DFT results

crystal, symmetry, theory, remark, result
LaGa3, C2/m, DFT (r2SCAN), -, elastic constant (C46) 4.7 GPa
Cd2URuO8, Cmmm, hybrid DFT (HSE06), -, theoretical band gap 0.97 eV
C12H8CuN2O4, Cc, r2SCAN+rVV10, -, mean Bader basin volume (N) 12.6 Å³; mean Bader basin volume (H) 5.9 Å³; mean Bader basin volume (Cu) 10.6 Å³; mean Bader basin volume (C) 9.7 Å³; mean Bader basin volume (O) 15.7 Å³
Ga2BiAs, R3m, r2SCAN+rVV10, -, mean Bader charge (Ga) 0.51 e; mean Bader charge (Bi) -0.32 e; mean Bader charge (As) -0.70 e
Ti6C2O2N, C2/m, DFT (r2SCAN), "metallic, and in good metals electrons carry most of the heat", bulk over shear modulus 1.68; longitudinal sound speed 8.76 km/s; transverse sound speed 5.05 km/s; mean sound speed 5.60 km/s; Debye temperature 759 K; minimum lattice thermal conductivity 2.2 W/(m K)
Ba2Ag3Al5, Ibam, DFT (r2SCAN), -, permittivity at 633 nm (ε1) -7.3; permittivity at 633 nm (ε2) 14
Sr2MnV2O8(OH), P2_1, r2SCAN+U, -, net magnetic moment 0.27 μB per atom
BaS2F10, C2/c, r2SCAN+rVV10, -, mean Bader charge (Ba) 1.77 e; mean Bader charge (S) 2.51 e; mean Bader charge (F) -0.68 e